{"formula": "Hf6RuSb2", "sg": "P-62m", "xc": "r2SCAN", "interband ε2 (3 eV)": 16, "interband ε2 (5 eV)": 11}
{"formula": "CsSm2CuSe4", "sg": "Cmcm", "xc": "r²SCAN+rVV10 shifted to the HSE06 gap", "remark": "4f levels left out", "theoretical onset above band gap [eV]": 0.46, "onset of direct absorption at 10 per μm [eV]": 3.17, "direct absorption at 589 nm [per μm]": 1.1, "efficiency of an ideal solar cell 0.5 μm thick by direct absorption [%]": 14.6}
{"formula": "tin(II) methylphosphonate (CH3O3PSn)", "sg": "P2_1/c", "case": "tin-119 Mössbauer spectra", "xc": "r²SCAN+rVV10", "isomer shift against CaSnO3 or SnO2 (Sn) [mm/s]": 3.12, "quadrupole splitting (Sn) [mm/s]": 2.24, "field gradient Vzz (Sn) [×10²¹ V/m²]": -26.9, "field gradient's asymmetry (Sn)": 0.16}
{"formula": "TlBeScS3", "sg": "Cmcm", "xc": "r2SCAN", "electrons per atom (filled shells, Tl 6s)": 1.9, "band centre from the valence band top (filled shells, Tl 6s) [eV]": -4.29, "electrons per atom (filled shells, Tl 6p)": 0.8, "electrons per atom (filled shells, Sc 3d)": 1.6, "electrons per atom (filled shells, S 3p)": 4.7, "band centre from the valence band top (filled shells, S 3p) [eV]": -2.58}
{"formula": "TlCuUSe4", "sg": "P2_1/m", "xc": "r²SCAN+rVV10", "sizes of spin moments (with spin-orbit coupling, U) [μB]": 1.46}
{"formula": "Sc5RuZn4", "sg": "P4/mmm", "xc": "r2SCAN", "absorption of a small sphere in water (400 to 700 nm) [μm²/μm³]": 17, "absorption of a small sphere in water (700 to 1350 nm) [μm²/μm³]": 7.6}
{"formula": "Ba2MgSb2", "sg": "Ibam", "xc": "r²SCAN+rVV10", "formation energy [eV per atom]": -1.17}
{"formula": "CuInHfS3", "sg": "Cmcm", "xc": "r2SCAN", "nearest neighbours (Cu–S) [Å]": 2.27, "nearest neighbours (Hf–S) [Å]": 2.57, "nearest neighbours (In–S) [Å]": 3.08}
{"formula": "Nb2Fe3Al", "sg": "P63/mmc", "xc": "r2SCAN", "mean Bader basin volume (Nb) [Å³]": 15.4, "mean Bader basin volume (Fe) [Å³]": 14.8, "mean Bader basin volume (Al) [Å³]": 8.1}
{"formula": "KTlGa2I4", "sg": "P2/m", "xc": "r²SCAN+rVV10", "mean Bader charge (K) [e]": 0.82, "mean Bader charge (Tl) [e]": 0.57, "mean Bader charge (Ga) [e]": 0.57, "mean Bader charge (I) [e]": -0.63}
{"formula": "Ca3MgBr6Cl2", "sg": "C2/m", "xc": "r²SCAN+rVV10", "theoretical band gap [eV]": 4.76}
{"formula": "K3OCl", "sg": "Pnma", "xc": "r²SCAN+rVV10", "mean Bader basin volume (K) [Å³]": 22.7, "mean Bader basin volume (O) [Å³]": 21.9, "mean Bader basin volume (Cl) [Å³]": 40.6}
{"formula": "Ni3AgZn4", "sg": "R-3m", "xc": "r2SCAN", "volume [Å³ per atom]": 12.6}
{"formula": "BaNiAl4", "sg": "Cmcm", "xc": "r2SCAN", "quadrupole coupling size (Ni) [MHz]": 4.58, "highest NQR line (Ni) [MHz]": 2.31}
{"formula": "Sc2PdZn3", "sg": "Fmmm", "xc": "r2SCAN", "permittivity at 633 nm (ε1)": -8.7, "permittivity at 633 nm (ε2)": 11}
{"formula": "Na2HP3O9", "sg": "P-1", "xc": "r2SCAN", "nearest neighbours (H–O) [Å]": 1.07, "nearest neighbours (P–O) [Å]": 1.48, "nearest neighbours (Na–O) [Å]": 2.31}
{"formula": "NiP2O7", "sg": "C2", "xc": "HSE06", "theoretical least direct gap [eV]": 1.37}
{"formula": "Y6Al2N", "sg": "Fm-3m", "xc": "r2SCAN", "colour CIELAB (L*)": 78, "colour CIELAB (a*)": 6, "colour CIELAB (b*)": 1, "colour CIELAB (C*)": 6}
{"formula": "Nb4FeBi2", "sg": "I4/mcm", "xc": "r2SCAN", "states at the Fermi level [per eV per atom]": 0.42}
{"formula": "TiNbMoAl", "sg": "P4mm", "xc": "r2SCAN", "absorption of a small sphere in water (400 to 700 nm) [μm²/μm³]": 9.7, "absorption of a small sphere in water (700 to 1350 nm) [μm²/μm³]": 3.1}
{"formula": "Ba2Pd3Ga", "sg": "Cmcm", "xc": "r2SCAN", "quadrupole coupling size (Ga) [MHz]": 29.9, "highest NQR line (Ga) [MHz]": 15.2}
{"formula": "Li4Tb3SbS8", "sg": "R-3m", "xc": "r2SCAN", "hole mass (in the ab plane) [m_e]": 0.53, "hole mass (along c) [m_e]": 1.0}
{"formula": "VNi4Pt4", "sg": "P1", "xc": "r2SCAN", "plasma frequency [eV]": 3.01, "rms Fermi velocity [×10⁵ m/s]": 2.14, "resistivity times mean free path [×10⁻¹⁶ Ω m²]": 13.6, "lowest plasma frequency [eV]": 2.76, "highest plasma frequency [eV]": 3.25, "resistivity times mean free path along best axis [×10⁻¹⁶ Ω m²]": 12.1}
{"formula": "KRuH2Cl8", "sg": "P-1", "case": "99Ru Mössbauer spectrum", "xc": "r²SCAN+rVV10", "isomer shift against Ru metal (Ru) [mm/s]": -0.15, "quadrupole coupling (Ru) [mm/s]": -0.25, "field gradient Vzz (Ru) [×10²¹ V/m²]": -3.25, "field gradient's asymmetry (Ru)": 0.66}